Simulation summary

When an isolated Al adatom on H-terminated 4H-SiC(0001) (one H per topmost Si) (unreacted adsorbed state) is calculated with DFT-PBEsol (remark: the same calculation in r2SCAN+rVV10 missed its lab check), the binding energy against the free atom (positive if bound) is 0.62 eV.

We ran DFT-PBEsol on one Nb atom adsorbed on the Ta-terminated side of a clean θ-TaN(0001) slab (unreacted adsorbed state) (remark: the same calculation in r2SCAN+rVV10 missed its lab check; the program warned about an electronic state) and found that its binding energy against the free atom (positive if bound) is 6.60 eV.

When a single Nb adatom on α-cristobalite SiO2(101) with 4.9 single silanols per nm² (unreacted adsorbed state) is calculated with r2SCAN+rVV10 (remark: this method missed its lab check; rests on an intact structure that is metastable against reacting with the surface), the binding energy against the free atom (positive if bound) is 1.04 eV.

We ran DFT-PBEsol on a single Nb adatom on a free monolayer of MoS2, with one top S in 16 missing (unreacted with the surface) (remark: the same calculation in r2SCAN+rVV10 missed its lab check; the program warned about an electronic state) and found that its binding energy against the free atom (positive if bound) is 6.18 eV.

When a Pd adatom on bare TiC(100) (unreacted adsorbed state) is calculated with r2SCAN+rVV10 (remark: this method missed its lab check), the binding energy against the free atom (positive if bound) is 3.53 eV.